{"formula": "Pt8 Zn1", "sg": "I4/mmm", "xc": "DFT-r2SCAN", "plasma frequency [eV]": 6.32, "rms Fermi velocity [×10⁵ m/s]": 4.98, "resistivity times mean free path [×10⁻¹⁶ Ω m²]": 6.78, "lowest plasma frequency [eV]": 6.18, "highest plasma frequency [eV]": 6.60, "resistivity times mean free path along best axis [×10⁻¹⁶ Ω m²]": 6.35}
{"formula": "ZnAuO2", "sg": "P-1", "xc": "r2SCAN + spin-orbit coupling", "valence spin splitting [meV]": 0.00, "valence spin splitting coefficient α [eV Å]": 0.00, "conduction spin splitting [meV]": 0.00, "conduction spin splitting coefficient α [eV Å]": 0.00}